{"formula": "lead iron bismuth oxide (Pb2FeBiO6)", "sg": "Fm-3m", "xc": "LDA+U", "remark": "not the ground state; doubtful", "average DOS within approximately ±0.2 eV of the Fermi level [states/eV per atom]": 0.193, "electron spin polarization in an energy window around EF [%]": 25.57}
{"formula": "MnFePtNi", "sg": "P4mm", "xc": "PBEsol", "remark": "doubtful: the average over energy may be far from the value at the Fermi level itself, and can even change the other way", "average DOS within approximately ±0.2 eV of the Fermi level [states/eV per atom]": 0.758, "electron spin polarization in an energy window around EF [%]": -35.33}
{"formula": "Zr2CO", "sg": "R-3m", "xc": "LDA", "average DOS within approximately ±0.2 eV of the Fermi level [states/eV per atom]": 0.296, "average Fermi velocity [10⁵ m/s]": 7.061}
{"formula": "tantalum niobium nitride (TaNbN)", "sg": "P4/nmm", "xc": "PBE", "average DOS within approximately ±0.2 eV of the Fermi level [states/eV per atom]": 0.596, "VRH shear modulus G [GPa]": 106.3, "VRH Young's modulus [GPa]": 280.0, "elastic tensor component C11 [GPa]": 426.9, "elastic tensor component C12 [GPa]": 170.8, "elastic tensor component C13 [GPa]": 184.9}